Calculated properties

O diffusion along the coherent interface of W(001) with TiN(001), surface cell ratio 1:1, misorientation 0°, ε1 = 5.9% and ε2 = 5.9% in TiN by PBEsol (remark: the same calculation in r2SCAN missed its lab check; an idealized interface) -> interstitial O migration energy along [010] 0.41 eV, interstitial O migration energy along [-100] 0.41 eV
O diffusion along the Σ19 (116)[1-10] symmetric tilt grain boundary in bcc Mo by r2SCAN (remark: this method missed its lab check) -> interstitial O migration energy along [1-10] 0.78 eV, interstitial O migration energy along [33-1] 2.67 eV
O diffusion along the coincidence interface of Mo(110) with Ru(0001), matched at 15:16 surface cells, rotated by 24.7°, Ru strained by 3% and 0.9% by PBEsol (remark: the same calculation in r2SCAN missed its lab check; an idealized interface) -> interstitial O migration energy along [-111] 0.87 eV, interstitial O migration energy along [1-12] 0.87 eV
O diffusion in the Ru bulk by rev-vdW-DF2 (remark: the same calculation in r2SCAN missed its lab check) -> activation energy for interstitial O migration 1.01 eV